With EAM (force field), we obtain for Fe3CoPtNi in P3m1 an elastic tensor component C44 of 65.53 GPa, a Poisson's ratio (Voigt–Reuss–Hill average) of 0.340, a polycrystalline longitudinal elastic wave velocity vl of 5.167 km/s, a vt (polycrystal) of 2.546 km/s and a Debye temperature (elastic) of 377.5 K. Calculations on CaPb3I8 in P-3m1 with PET-MAD-S 1.6+D3(BJ) (machine-learned potential) yield an elastic tensor component C44 of 4.91 GPa, a maximum phonon frequency at Γ (simulation cell) of 177.7 1/cm, an energy relative to the composition-weighted average of PbI2 and CaI2 in their P-3m1 forms of -3.463 meV per atom and a Poisson's ratio (Voigt–Reuss–Hill average) of 0.288. With PBE, we obtain for Al2NP in P3m1 (remark: doubtful) an elastic tensor component C44 of 51.99 GPa, a Poisson's ratio (Voigt–Reuss–Hill average) of 0.283, a Vickers hardness (empirical model) of 8.522 GPa, a polycrystalline longitudinal elastic wave velocity vl of 8.321 km/s, a vt (polycrystal) of 4.577 km/s and a Debye temperature (elastic) of 612.5 K. With PBE, we obtain for ordered In0.6Ga0.4P0.8As0.2 in R3m (remark: doubtful) an elastic tensor component C44 of 31.05 GPa, a Poisson's ratio (Voigt–Reuss–Hill average) of 0.273, a Vickers hardness (empirical model) of 4.908 GPa, a polycrystalline longitudinal elastic wave velocity vl of 4.771 km/s, a vt (polycrystal) of 2.667 km/s and a Debye temperature (elastic) of 303.1 K. With PBE, we obtain for ordered Cd0.5Zn0.5SnO3 in R3 an elastic tensor component C44 of 20.42 GPa, a Poisson's ratio (Voigt–Reuss–Hill average) of 0.367, a polycrystalline longitudinal elastic wave velocity vl of 5.176 km/s, a vt (polycrystal) of 2.373 km/s and a Debye temperature (elastic) of 340.9 K. With SevenNet-l3i5 (machine-learned potential), we obtain for FeCu3 in P4/mmm an elastic tensor component C44 of 72.00 GPa, a Poisson's ratio (Voigt–Reuss–Hill average) of 0.384, a polycrystalline longitudinal elastic wave velocity vl of 5.384 km/s, a vt (polycrystal) of 2.339 km/s and a Debye temperature (elastic) of 344.0 K. Calculations on PbSb2O6-type SrSb2O6 in P-31m with r²SCAN+rVV10 yield an elastic tensor component C44 of 45.32 GPa, a Poisson's ratio (Voigt–Reuss–Hill average) of 0.290, a polycrystalline longitudinal elastic wave velocity vl of 5.638 km/s, a vt (polycrystal) of 3.064 km/s and a Debye temperature (elastic) of 418.8 K. With PET-OMat-S+D3(BJ) (machine-learned potential), we obtain for GaAl2As2Sb in P3m1 an elastic tensor component C44 of 31.31 GPa, a Poisson's ratio (Voigt–Reuss–Hill average) of 0.267, a Vickers hardness (empirical model) of 5.185 GPa, a polycrystalline longitudinal elastic wave velocity vl of 4.956 km/s, a vt (polycrystal) of 2.795 km/s and a Debye temperature (elastic) of 317.0 K. With PET-OMAD-S (machine-learned potential), we obtain for InGa2AsP2 in P4mm an elastic tensor component C44 of 15.64 GPa, a maximum phonon frequency at Γ (simulation cell) of 298.7 1/cm and an energy relative to the composition-weighted average of In3AsP2 and Ga3AsP2 in their P4mm forms of 23.83 meV per atom. Calculations on ordered CdS0.5Se0.5 in P-4m2 with LDA yield an elastic tensor component C44 of 23.24 GPa, a Poisson's ratio (Voigt–Reuss–Hill average) of 0.382, a polycrystalline longitudinal elastic wave velocity vl of 3.997 km/s, a vt (polycrystal) of 1.747 km/s and a Debye temperature (elastic) of 198.9 K. With MACE-MPA-0 (machine-learned potential), we obtain for Zr4InGa in P-6m2 an elastic tensor component C44 of 50.88 GPa and a maximum phonon frequency at Γ (simulation cell) of 197.8 1/cm. With MEAM (force field), we obtain for MnFeNi2 in P4/mmm (remark: doubtful: it relaxed to a cell whose proportions differ from the given one's by over 8%) an elastic tensor component C44 of 73.41 GPa, a Poisson's ratio (Voigt–Reuss–Hill average) of 0.327, a polycrystalline longitudinal elastic wave velocity vl of 5.622 km/s, a vt (polycrystal) of 2.853 km/s and a Debye temperature (elastic) of 420.6 K. Calculations on Pb3STe2 in I4/mmm with MACE-MPA-0 (machine-learned potential) yield an elastic tensor component C44 of 12.23 GPa, a Poisson's ratio (Voigt–Reuss–Hill average) of 0.281, a polycrystalline longitudinal elastic wave velocity vl of 2.904 km/s, a vt (polycrystal) of 1.603 km/s and a Debye temperature (elastic) of 166.2 K. Calculations on WMoCuAl5 in P4/mmm with PET-MAD-S 1.6 (machine-learned potential) yield an elastic tensor component C44 of 108.5 GPa. With PET-OMat-S+D3(BJ) (machine-learned potential), we obtain for MoSeTe in P63mc an elastic tensor component C44 of 17.85 GPa and a Poisson's ratio (Voigt–Reuss–Hill average) of 0.236. Calculations on ordered InP0.5As0.5 in P3m1 with PBEsol yield an elastic tensor component C44 of 22.90 GPa, a Poisson's ratio (Voigt–Reuss–Hill average) of 0.296, a polycrystalline longitudinal elastic wave velocity vl of 4.318 km/s, a vt (polycrystal) of 2.323 km/s and a Debye temperature (elastic) of 258.3 K. Calculations on MgZnGe2O6 in R3 with rigid-ion Morse (force field) yield an elastic tensor component C44 of 60.00 GPa, a maximum phonon frequency at Γ (simulation cell) of 865.0 1/cm, a Poisson's ratio (Voigt–Reuss–Hill average) of 0.295, a polycrystalline longitudinal elastic wave velocity vl of 7.433 km/s, a vt (polycrystal) of 4.005 km/s and a Debye temperature (elastic) of 621.5 K. Calculations on ordered In0.25Ga0.75Se0.75S0.25 in P3m1 with PET-MAD-S 1.6+D3(BJ) (machine-learned potential) yield an elastic tensor component C44 of 9.64 GPa. With MACE-MPA-0 (machine-learned potential), we obtain for HfTaC2 in P4/mmm an elastic tensor component C44 of 211.6 GPa, a Poisson's ratio (Voigt–Reuss–Hill average) of 0.216, a polycrystalline longitudinal elastic wave velocity vl of 6.862 km/s, a vt (polycrystal) of 4.132 km/s and a Debye temperature (elastic) of 597.7 K. Calculations on Al in I4/mmm with PET-MAD-S 1.6 (machine-learned potential) yield an elastic tensor component C44 of 36.90 GPa, a Poisson's ratio (Voigt–Reuss–Hill average) of 0.335, a polycrystalline longitudinal elastic wave velocity vl of 6.684 km/s, a vt (polycrystal) of 3.333 km/s and a Debye temperature (elastic) of 442.5 K. Experimentally, Al (Fm-3m) has a Poisson's ratio of 0.33 (cast) and a longitudinal speed of sound of 6.3 km/s (mean value). Experimentally, Al (phase not stated) has a transverse speed of sound of 3.13 km/s (isotropic average) and a Debye temperature of 428 K (mostly from low-temperature calorimetry). With PET-MAD-S 1.6 (machine-learned potential), we obtain for Hg2ZnSeTe2 in I-4m2 an elastic tensor component C44 of 24.22 GPa and a Poisson's ratio (Voigt–Reuss–Hill average) of 0.334. With PBEsol, we obtain for Sn3STe2 in P-3m1 (remark: doubtful) an elastic tensor component C44 of 49.85 GPa, a Poisson's ratio (Voigt–Reuss–Hill average) of 0.252, a polycrystalline longitudinal elastic wave velocity vl of 3.811 km/s, a vt (polycrystal) of 2.195 km/s and a Debye temperature (elastic) of 237.9 K. Calculations on Ba3Zn3As2TeO14 in P321 with MACE-MPA-0 (machine-learned potential) yield an elastic tensor component C44 of 35.75 GPa, a maximum phonon frequency at Γ (simulation cell) of 795.3 1/cm, a Poisson's ratio (Voigt–Reuss–Hill average) of 0.322, a polycrystalline longitudinal elastic wave velocity vl of 4.698 km/s, a vt (polycrystal) of 2.406 km/s and a Debye temperature (elastic) of 320.4 K. Calculations on PdNi in P-6m2 with MEAM (force field) yield an elastic tensor component C44 of 52.37 GPa, a Poisson's ratio (Voigt–Reuss–Hill average) of 0.340, a polycrystalline longitudinal elastic wave velocity vl of 5.141 km/s, a vt (polycrystal) of 2.532 km/s and a Debye temperature (elastic) of 358.0 K.